First-principles data

Pb₂Zn₂STe₂Se (space group #6) by r2SCAN+SOC → formation enthalpy -0.47 eV/atom
NiAuCu₂Sn₈ (space group #139) by DFT (r2SCAN) (remark: without LO-TO splitting) → ω_max(Γ) 156 cm^-1
AgBeAs (space group #194) by r2SCAN+D4 → computed minimum vertical band gap 0.949 eV
LaSeO₃F (space group #2), ε_[001] = -3%, uniaxial by GW (G0W0@r2SCAN) → computed bandgap 7.44 eV
W₂SO₅ (space group #99), (110) plane strained biaxially by +1.5% by MACE-MPA-0 (machine-learned potential) (remark: doubtful: it relaxed to a cell whose proportions differ from the given one's by over 8%) → mean atomic volume 23.4 Å³/atom
Sc₂CdGa₃ (space group #156) by DFT (PBEsol) → bulk modulus 85 GPa
GaAsO₃ (space group #160) by rSCAN (remark: doubtful: it includes the strain energy of another functional's geometry) → formation enthalpy -1.58 eV/atom
Na₃VS₂Se₂ (space group #35) by PET-MAD-S 1.6 (machine-learned potential) → θD from the mean sound velocity 152.1 K
TiCuAl5 (space group P4/mmm) by DFT (LDA) → D(E) averaged from about 0.2 eV below to about 0.2 eV above EF 0.593 states/eV per atom
Rb₂TeS₂ (space group #36) by DFT (r2SCAN) → formation enthalpy -1.00 eV/atom
ScPd2Ag (space group P4/mmm), on the lattice of ScPd2Cu by DFT (r2SCAN) → intrinsic resistivity at 300 K 11.0 uOhm cm
NbTa₂Mo (space group #216), same cell size and shape as NbW₂Mo by HISS → computed bandgap 0.00 eV
Cs₄Sn₄Br₅Cl₇ (space group #6) by DFT (PBEsol) → mean atomic volume 33.1 Å³/atom
La₂FeZnO₆ (space group #148) by DFT (PBEsol) → lowest optical phonon frequency at Γ (imaginary shown as negative) 56.86 cm^-1
Zn₂BrCl₃ (space group #42) by rSCAN → computed bandgap 4.09 eV
LaYO₂BrI (space group #44) by SCAN+rVV10 → electron band mass 0.69 m0